DFT results

Calculations on [PtBr(H2O)3]⁺(aq) (singlet square-planar complex) with B3LYP-D4/C-PCM with 12 explicit outer waters yield an average bond distance r(Pt–Br) of 2.447 Å, an average platinum–water bond length of 2.063 Å, a number of hydrogen bonds donated to outer-sphere water molecules of 5 and a count of accepted hydrogen bonds from outer-sphere water of 4.